| compound | symmetry | method | ΔHf [eV per atom] |
|---|---|---|---|
| Y2CuSi2 | No. 12 | DFT-r2SCAN | -0.76 |
| Fr5Am2S4ICl8 | No. 71 | r2SCAN+rVV10 | -1.89 |
| Ti6V7 | R-3m | DFT-r2SCAN | 0.11 |
| La2Au2Ga3 | No. 12 | DFT-r2SCAN | -0.73 |
| La2AgGa | No. 123 | DFT-r2SCAN | -0.43 |
| Am5Ru2O12 | C2/m | DFT-r2SCAN | -2.61 |
| LaIrInGa4 | No. 123 | DFT-r2SCAN | -0.58 |
| Na3BiSiO4(CO3) | P21/m | DFT-r2SCAN | -2.06 |
| WMo4Si3 | No. 140 | DFT-r2SCAN | -0.36 |
| RuPd3In4 | No. 123 | DFT-r2SCAN | -0.44 |
| C10H8N2O5 | No. 46 | r2SCAN+rVV10 | -0.37 |
| CaRh2B2N | No. 139 | DFT-r2SCAN | -0.89 |
| HfAl7 | Fm-3m | DFT-r2SCAN | -0.15 |
| Ni2NbGa | P63/mmc | DFT-r2SCAN | -0.40 |
| K2PaBr2Cl4 | No. 139 | r2SCAN+rVV10 | -2.15 |
| SrCaCu4Al2 | P-6m2 | DFT-r2SCAN | -0.27 |
| Ca2Zn2In | Cmmm | DFT-r2SCAN | -0.40 |
| YAu3 | No. 194 | DFT-r2SCAN | -0.72 |
| NaBiZn2F8 | No. 65 | DFT-r2SCAN | -2.61 |
| Ca2Zn4Ga3Al | P-4m2 | DFT-r2SCAN | -0.38 |
| ErPtF7 | No. 14 | DFT-r2SCAN | -2.87 |
| Co3PtSe8 | C2/m | r2SCAN+rVV10 | -0.34 |
| Al12Si | Im-3 | DFT-r2SCAN | 0.13 |
| Y6FeSe2 | No. 189 | DFT-r2SCAN | -0.75 |
| RbLaCo2Cl8 | No. 148 | r2SCAN+U+rVV10 | -1.75 |
| BaMg3Pt2 | No. 12 | DFT-r2SCAN | -0.72 |
| La6RhIr2 | No. 15 | DFT-r2SCAN | -0.63 |
| CsSc3(SeO3)2F6 | No. 164 | DFT-r2SCAN | -2.97 |
| FrCeCl5 | No. 71 | r2SCAN+U | -2.22 |
| Rb3CaHg2F9 | No. 164 | DFT-r2SCAN | -2.68 |
| LaIrGa6 | No. 123 | DFT-r2SCAN | -0.58 |
| ordered ScSe0.25S0.75 | No. 194 | DFT-r2SCAN | -2.06 |